DFT results

DFT (r2SCAN) gives a Ga atom (neighbours O at 1.83, 1.83, 1.86 and 1.88 Å; nearest metal Ga at 2.97 Å; 3.51 Å from the defect) at interstitial H (charge +1; as a hydroxyl; nearest metals In at 2.6 Å, Zn at 2.6 Å, Ga at 2.7 Å, In at 2.8 Å and Zn at 2.8 Å) in low-density a-InGaZnO₄ model with ρ = 5.24 g·cm⁻³ (remark: such values missed their lab check; a learned potential made the glass) a quadrupole coupling C_Q of ⁷¹Ga of 7.0 MHz and a field-gradient asymmetry η of 0.58. LAK on r²SCAN geometries predicts that a Ga atom (bonded to 4 O; 3.22 Å from the defect) at interstitial H (charge -1; as H on metal; nearest metals Ga at 1.7 Å, In at 2.0 Å, Ga at 3.1 Å, Ga at 3.2 Å and Ga at 3.2 Å) in amorphous In-Ga oxide (In:Ga = 1:5) (remark: such values missed their lab check; a learned potential made the glass; usually not the lowest form at this charge; includes a lasting rearrangement of the glass) has a quadrupole coupling C_Q of ⁷¹Ga of 14.7 MHz.